DFT results

compound & space group & theory & near-Fermi-level density of states (DOS, window half-width ≈ 0.2 eV) [states/eV per atom] & arithmetic mean of the Voigt and Reuss shear moduli [GPa] & VRH Young's modulus [GPa] & directionally averaged bare plasma frequency [eV] & intraband plasma energy for polarisation parallel to the basal plane [eV] & intraband plasma energy for polarisation parallel to the c axis [eV] \\
\hline
Sc2N & R-3m & DFT (PBEsol) & 0.861 & 48.54 & 125.9 & 3.012 & 3.474 & 1.757 \\